Task: estimate the HSE06-D3(BJ)//r2SCAN+rVV10 result for the reaction Ru(PhEt)(Et-chd·H)* + H2 → RuH(PhEt)* + Et-chd·H2 on amorphous SiO$_{2}$ (4.1 OH/nm²) after the reaction O-H* + Ru(PhEt)(Et-chd) → O-Ru(PhEt)(Et-chd·H)* (1.45 nm² surface unit cell) (remark: not checked against measurements; one patch of a glass that a learned potential made; the precursor's own reaction is doubtful; the slab has a lower form).
Answer: E(adsorbed products) − E(separated reactants) -0.64 eV, overall reaction energy, separated reactants to separated products 0.12 eV and gaseous product desorption energy 0.75 eV

Task: estimate the HSE06-D3(BJ)//r2SCAN+rVV10 result for the reaction Si2H6(g) → SiH3* + SiH3* (dissociative adsorption; SiH3 goes to the C atom and SiH3 to the Si atom) at an atom of a step's edge and a top atom bonded to it (bare Si and bare C) on H-precovered 4H-SiC(000$\bar{1}$) surface with bilayer steps, bare only where the reaction needs open sites (surface cell area 2.62 nm²) (remark: not checked against measurements; other bonds change too; the product isn't quite the equation's).
Answer: ΔE$_{rxn}$ from the separated reactants to the product -1.86 eV

Task: estimate the r2SCAN+rVV10 result for the reaction MoO2Br2 → MoO2Br* + Br* on amorphous MoO$_{3}$ surface bearing 4.1 OH groups per square nanometer, a model of the native oxide on Mo metal (1.46 nm² surface unit cell) (remark: not checked against measurements; one patch of a glass that a learned potential made).
Answer: E(adsorbed products) − E(separated reactants) -0.62 eV

Task: estimate the r2SCAN+rVV10//rev-vdW-DF2 result for breakdown of RhCl(CO)$_{2}$ already adsorbed on Al/Rh-terminated RhAl(110) into RhCl(CO)* and CO* (remark: this method puts whole depositions too far uphill).
Answer: reaction energy at infinite separation of the adsorbed species -0.71 eV

Task: estimate the rev-vdW-DF2 result for CH$_{3}$O(a) → HCHO(a) + H(a) on the Al-terminated (110) face of Al$_{3}$Ta (remark: not checked against measurements).
Answer: reaction energy at infinite separation of the adsorbed species 1.21 eV

Task: estimate the optB88-vdW//rev-vdW-DF2 result for the reaction Ni(CH2CHCH2)(Cp)* + H* → Ni(CH2CHCH2)* + CpH* on Ni(111) (remark: this method puts whole depositions too far uphill).
Answer: reaction energy at infinite separation of the adsorbed species -0.97 eV

Task: estimate the optB88-vdW//r2SCAN+rVV10 result for the reaction [C4H9S]* + Hf(NMe2)4 → NMe2* + [C4H9S]Hf(NMe2)3 (Hf(NMe2)4 = tetrakis(dimethylamido)hafnium) at a full inhibitor layer of butanethiol (bound by BuSH + OH* → C4H9S* + H2O; 3.3 per nm²), less one molecule per cell, on amorphous HfO$_{2}$ with 6.7 OH per 100 Å² of surface (1.19 nm² surface unit cell) (remark: not checked against measurements; one patch of a glass that a learned potential made; other bonds change too).
Answer: overall reaction energy, separated reactants to separated products 0.45 eV

Task: estimate the rev-vdW-DF2//r2SCAN+rVV10 result for the reaction HfCpCl3 → Hf(C5H5)Cl2* + Cl* (HfCpCl3 = trichloro(cyclopentadienyl)hafnium) on amorphous TiO$_{2}$ with 4.1 OH per 100 Å² of surface (1.46 nm² surface unit cell) (remark: not checked against measurements; one patch of a glass that a learned potential made; the product is barely a minimum).
Answer: E(adsorbed products) − E(separated reactants) -1.12 eV

Q: What does HSE06-D3(BJ)//r2SCAN+rVV10 give for the reaction [C2H3O2]* + MoF6 → F* + [C2H3O2]MoF5* at a full inhibitor layer of acetic acid (bound by AcOH + OH* → C2H3O2* + H2O; 5.4 per nm²) on amorphous Al$_{2}$O$_{3}$ with 7.2 OH per 100 Å² of surface (1.11 nm² surface unit cell) (remark: not checked against measurements; one patch of a glass that a learned potential made; other bonds change too; the reference layer relaxed to a lower form; the slab has a lower form)?
A: The E(adsorbed products) − E(separated reactants) is 1.30 eV.

Q: What does optB88-vdW//rev-vdW-DF2 give for the reaction Ni(tmeda)Cl* + AlH(CH3)2Cl* → Ni(tmeda)(CH3)Cl* + AlH(CH3)Cl* on Al/Ni-terminated NiAl(110) (tmeda: tetramethylethylenediamine) (remark: this method puts whole depositions too far uphill; a bond is so stretched that an adsorbate may be little more than its pieces)?
A: The reaction energy at infinite separation of the adsorbed species is 0.32 eV.

Task: estimate the optB88-vdW//rev-vdW-DF2 result for CHCHCHC* dissociation into CHCHC* and CH* on Pt(111) (remark: not checked against measurements).
Answer: reaction energy at infinite separation of the adsorbed species 0.01 eV

Task: estimate the RPBE//r2SCAN+rVV10 result for the etch step *NbO + *Cl → NbOCl(g) (the Nb is an adatom, and takes Cl from the terrace) on Nb(110) with 4.9 Cl per nm² on its terrace (1.23 nm² cell) (remark: not checked against measurements; its electronic state is in doubt; the open-shell product is less sure).
Answer: ΔE$_{rxn}$ (to separated products) 3.63 eV

Q: What does r2SCAN+rVV10//rev-vdW-DF2 give for the reaction C2* → 2 C* on Si-terminated PtSi(011) (axes b < a < c) (remark: not checked against measurements)?
A: The reaction energy at infinite separation of the adsorbed species is 1.69 eV.

Task: estimate the RPBE//rev-vdW-DF2 result for F loss from SiF$_{3}$* to give SiF$_{2}$* and F* on Si-terminated C49-TiSi$_{2}$(021) (a axis shortest, b axis longest) (remark: not checked against measurements).
Answer: reaction energy at infinite separation of the adsorbed species 0.20 eV

Task: estimate the rev-vdW-DF2 result for *CH$_{2}$CNH → *CH$_{2}$CN + *H on the Ni/Si-terminated NiSi(111) facet (remark: not checked against measurements).
Answer: reaction energy at infinite separation of the adsorbed species -0.25 eV

Q: What does rev-vdW-DF2 give for the hydrogen transfer step MeC(NiPr)2* + H$_{2}$O* → MeC(NiPr)(NHiPr)* + OH* on Cu(111) (HiPr-amd: N,N'-diisopropylacetamidine, iPr-amd: N,N'-diisopropylacetamidinate) (remark: not checked against measurements)?
A: The reaction energy at infinite separation of the adsorbed species is -0.18 eV.

Q: What does optB88-vdW//rev-vdW-DF2 give for SiClI$_{3}$(a) → SiI$_{3}$(a) + Cl(a) on the Si-terminated (10$\bar{1}$2) face of TaSi$_{2}$ (remark: not checked against measurements)?
A: The reaction energy at infinite separation of the adsorbed species is -1.32 eV.

Task: estimate the optB88-vdW//rev-vdW-DF2 result for the reaction BF* + H* → HF* + B* on Ir(211) (remark: not checked against measurements).
Answer: reaction energy at infinite separation of the adsorbed species 1.83 eV

Task: estimate the r2SCAN+rVV10//rev-vdW-DF2 result for CH$_{3}$O(ads) → HCHO(ads) + H(ads) on the Ru(10$\bar{1}$5) surface (remark: not checked against measurements).
Answer: reaction energy at infinite separation of the adsorbed species -0.16 eV

Q: What does RPBE//rev-vdW-DF2 give for the reaction C2H2* → 2 CH* on N/Ti-terminated TiN(100) (remark: not checked against measurements)?
A: The reaction energy at infinite separation of the adsorbed species is 1.18 eV.

Q: What does RPBE//r2SCAN+rVV10 give for the etch step *NH + HBr(g) → Br (on 1 Si) + *NH-H (HBr splitting its H-Br bond; once the site has reacted with 1 HBr) on bare β-Si3N4(10-10) (1.32 nm² cell) (remark: not checked against measurements; other bonds change too)?
A: The reaction energy ΔE$_{r}$ (product relative to isolated reactants) is -3.49 eV.

Task: estimate the rev-vdW-DF2 result for SiFCH₃* -> SiCH₃* + F* on RhSi(011) with the MnP structure, Si-terminated, in the b < a < c setting (remark: not checked against measurements).
Answer: reaction energy at infinite separation of the adsorbed species 0.01 eV

Task: estimate the rev-vdW-DF2 result for the fragmentation of surface-bound BN into adsorbed B and N atoms on the Ni-terminated (100) facet of δ-Ni$_{2}$Si (Miller indices for b < a < c) (remark: not checked against measurements).
Answer: reaction energy at infinite separation of the adsorbed species 1.18 eV

Q: What does RPBE//rev-vdW-DF2 give for the reaction AlH3F* → AlH3* + F* on Al-terminated RuAl(100) (remark: this method puts whole depositions too far uphill)?
A: The reaction energy at infinite separation of the adsorbed species is 0.41 eV.